First-principles data

hexagonal MnNiGa in P6₃/mmc by PBEsol → density of electronic states g(E) within roughly 0.4 eV on either side of the Fermi level 0.658 states/eV per atom, spin polarisation near the Fermi level -24.19 %, max. atomic spin moment ms 2.886 Bohr magnetons